Within r²SCAN, rhombohedral NaSc₃S₄ [R3̄m] is found to have a magnetic moment of 0.00 μB/atom.